[HSE] rutile TiO2 [P42/mnm], vacancy of Ti, charge -1, spin 1/2, about C1 symmetry, nucleus: Ti with 6 O at 1.80 to 2.24 Å, 2.24 Å from the atom with the most spin (remark: this charge is never the stable one; the state is in doubt): smallest-magnitude principal value of the ⁴⁷Ti hyperfine tensor = -0.42 MHz, intermediate-magnitude principal value of the ⁴⁷Ti hyperfine tensor = 0.88 MHz, principal value of A(⁴⁷Ti) with the largest magnitude = 0.98 MHz, core-polarization contribution to the ⁴⁷Ti isotropic hyperfine coupling = -0.07 MHz